Calculated properties

compound, system, theory, remark, activation energy for reaction out of the adsorbed state from the Arrhenius equation at 250 °C [eV], "log k (base 10, k in s⁻¹) for the surface reaction from the adsorbed state at 250 °C", log10 of the back-reaction rate constant in s⁻¹ at 250 °C, log10 of the probability of reaction per gas-surface collision at 250 °C
a-SiO2 (4.1 OH/nm²), "reaction acetone → C3H6O* (in which the surface's O-Si bond parts), 1.45 nm² cell, gas at 10 Pa", transition-state theory on HSE06-D3(BJ)//r2SCAN+rVV10, r2SCAN+rVV10 missed its lab check on sticking probabilities; one patch of a glass that a learned potential made; the slab has a lower form; with estimated vibrations, 2.18, -9.7, -8.6, -16.6